SrAgPb in P-62m | DFT-HSE06 | calculated bandgap: 0.0 eV
ZnAl2SnN4 in Pm, +1% biaxial strain parallel to (001) | DFT (LDA) | atomic volume: 12 Å³/atom
ZnS in P6_3mc, under an applied pressure of 2.5 GPa | DFT-PBEsol | me*: 0.17 m0; vs measured: ZnS (phase not stated) at ambient pressure: electron mass = 0.28 m_e (300 K)
Ca2Ni4AgBi3 in P-4m2 | PET-OMat-S (machine-learned potential) | heat of formation: -0.2 eV/atom
CaGa2Se2Te2 in Cccm | DFT-HSE06 | atomic volume: 29 Å³/atom
rutile VO2 in P4_2/mnm, under +1.2% shear between [110] and [001] | DFT-r2SCAN | ⟨dNN⟩: 1.910 angstrom | shortest V–neighbor distance in the first coordination shell: 1.906 angstrom | maximum first-shell bond length around vanadium: 1.929 angstrom
Sc2HfZr3Zn6 in I4mm, +2% biaxial strain in the (001) plane | DFT-HSE06 | density of electronic states g(E) within roughly 0.4 eV on either side of the Fermi level: 0.504 states/eV per atom
Ag3BiO4 in P1 | DFT-PBEsol | density of electronic states g(E) within roughly 0.4 eV on either side of the Fermi level: 0.496 states/eV per atom | energy difference ΔE with respect to the I-42m ordered configuration: -86.38 meV/atom
TaNb2N3 in R32 | DFT-HSE06 | Hill shear modulus: 258.7 GPa | Young's modulus E in the Hill approximation: 625.8 GPa | elastic constant C11: 672.8 GPa | elastic constant C12: 218.7 GPa | elastic constant C13: 141.5 GPa | elastic constant C33: 891.3 GPa
VMoSi3C5 in P3m1, at the lattice parameters of TaMoSi3C5 | DFT-r2SCAN | density of electronic states g(E) within roughly 0.2 eV on either side of the Fermi level: 0.296 states/eV per atom
Ti6Co5Ir in Immm, under uniaxial strain of +1% in the [010] direction | DFT-HSE06 | atomic volume: 14 Å³/atom
Sc4C in Cmce | DFT-r2SCAN | mass per unit volume: 3.074 g/cm^3 | ⟨dNN⟩: 2.277 angstrom | lattice parameter a: 6.560 angstrom | cell parameter along the b axis: 11.55 angstrom | unit cell dimension c: 5.472 angstrom | mean C-site bond distance (CN = 6): 2.295 angstrom
C6H3F3 in C2/c, under an applied pressure of 1 GPa | rVV10 | reciprocal of the direction-averaged inverse hole effective mass: 3.624 m0
Y2Zn17 in R-3m, +2.4% biaxial strain parallel to (0001) | MACE-MPA-0 (machine-learned potential) | E(ε) − E(0): 8.677 meV/atom | direction-averaged in-plane stress σip (positive for tension): 3.423 GPa
tetragonal YSF | DFT-r2SCAN | strong-absorption onset (α = 10 μm⁻¹): 4.095 eV | reflectance (589 nm): 18.81 % | 589 nm refractive index: 2.531 | absorption index k at 589 nm: 0.030 | 193 nm refractive index: 2.712 | absorption index k at 193 nm: 2.294
CdTl4P4Se in R3m, under uniaxial strain of +1.2% in the [1-100] direction | BEEF-vdW | atomic volume: 30 Å³/atom
Ag2Ni in P-3m1 | EAM (force field) | lowest zone-center optical phonon frequency (negative if imaginary): 63.99 1/cm
InAl2Ga2Sb5 in Cm, Cm-ordered | DFT-r2SCAN | calculated bandgap: 0.8 eV
Pd2Au8InSn in P-1 | DFT-r2SCAN | lattice parameter a: 5.250 angstrom | cell parameter along the b axis: 6.315 angstrom | unit cell dimension c: 7.063 angstrom | mass per unit volume: 15.76 g/cm^3 | ⟨dNN⟩: 2.815 angstrom | shortest Sn–neighbor distance in the first coordination shell: 2.807 angstrom
ThRhAs in F-43m, at the lattice parameters of ThRhSb | TASK | reciprocal of the direction-averaged inverse hole effective mass: 0.166 m0
AuRh7 in Fm-3m | PET-MAD-S 1.6 (machine-learned potential) | longitudinal acoustic velocity (polycrystalline average): 5.375 km s⁻¹ | vt (polycrystal): 2.968 km s⁻¹ | Debye temperature (elastic): 406.9 K
Au5CoCu4Bi2 in Cm | DFT-r2SCAN (remark: not the ground state) | total magnetic moment per atom: 0.2 μB/atom
TiMn2Se6 in P-3m1 | rev-vdW-DF2 | mass per unit volume: 5.711 g/cm^3 | ⟨dNN⟩: 2.492 angstrom | lattice parameter a: 3.499 angstrom | unit cell dimension c: 17.32 angstrom | mean Se-site bond distance (CN = 3): 2.492 angstrom
KLi2LaI6 in R3 | DFT-PBEsol | heat of formation: -1.5 eV/atom
Ca2LaAuTe4 in P2/m | AM05 (remark: doubtful: it includes the strain energy of another functional's geometry) | heat of formation: -1.1 eV/atom
MgLiP in P4/nmm | HSE12 | lowest zone-center optical phonon frequency (negative if imaginary): 167.0 1/cm
V2AlC MAX phase in P6_3/mmc, -2.4% biaxial strain parallel to (11-20) | PET-MAD-S 1.6 (machine-learned potential) | atomic volume: 11 Å³/atom
AgCu2TiSe4 in I-42m | SevenNet-l3i5 (machine-learned potential) | elastic constant C44: 15.59 GPa | Poisson's ratio νH in the Hill approximation: 0.398 | longitudinal acoustic velocity (polycrystalline average): 3.680 km s⁻¹ | vt (polycrystal): 1.516 km s⁻¹ | Debye temperature (elastic): 177.7 K
Pt3Ni in P63/mmc, at 8 GPa | MACE-MPA-0 (machine-learned potential) | atomic volume: 14 Å³/atom
SrNi4O8 in R-3m | DFT-PBEsol | heat of formation: -1.2 eV/atom
CoB in Pnma, -0.75% biaxial strain parallel to (100) | DFT-r2SCAN | calculated bandgap: 0.0 eV; vs measured: unstrained CoB (Pnma): band gap = 0 eV (a metal, no gap)
TaMo6 in I4/mmm | PET-MAD-S 1.6 (machine-learned potential) | heat of formation: -0.1 eV/atom